First-principles data

At the r2SCAN+rVV10 level, Eu4BrCl6F (Pmn21) shows a magnetic moment of 2.33 μ_B/atom. According to r2SCANh, SnMg2SiP4 (Pm) has a magnetic moment of 0.00 μ_B/atom. According to r²SCAN, AlMn2Te4 (I-4) has a site magnetic moment (max.) of 4.30 μ_B, a net magnetization of 0.47 T, an absolute spin polarisation at the Fermi level of 100 % and a min(E_non-FM) − E_FM of 34 meV per magnetic atom. At the r²SCAN level, Sr2CuGe2O7 (C2/c) shows a volume per atom of 14.1 Å³/atom.